DFT results

## 4H-silicon carbide, sulfur–nitrogen complex (S_{C}–N_{C}), 4H polytype, charge 0, spin 1/2, on the hexagonal site of C and the quasi-cubic site of C, about Cs symmetry, nucleus: S with 4 Si at 2.15 to 2.46 Å, part of the defect, 2.33 Å from the atom with the most spin
PBEsol on HSE06 geometries results
remark: probably depends on the cell's size; the isotropic part lacks core polarization
³³S Fermi contact hyperfine coupling: 30.5 MHz
³³S anisotropic hf interaction constant b (A_parallel = a_iso + 2b): 1.34 MHz

## wurtzite gallium nitride, vacancy–sulfur complex (V_{Ga}–S_{N}), charge -1, spin 1/2, about C1 symmetry, nucleus: S with 3 Ga at 2.24 to 2.27 Å, part of the defect, 3.08 Å from the atom with the most spin
PBEsol on HSE06 geometries results
remark: the isotropic part lacks core polarization
³³S Fermi contact hyperfine coupling: -2.39 MHz
³³S anisotropic hf interaction constant b (A_parallel = a_iso + 2b): 1.60 MHz

## monoclinic hafnia, zirconium–sulfur complex (Zr_{Hf}–S_{O}), charge +1, spin 1/2, on the O site with 3 Hf at a mean 2.08 Å, about C1 symmetry, nucleus: S with 2 O at 2.35 to 2.58 Å, 3 Hf at 2.43 to 2.78 Å and 1 Zr at 2.89 Å, part of the defect and with the most spin
HSE06 results
remark: this charge is never the stable one; the isotropic part lacks core polarization
³³S Fermi contact hyperfine coupling: 27.7 MHz
³³S anisotropic hf interaction constant b (A_parallel = a_iso + 2b): 58.7 MHz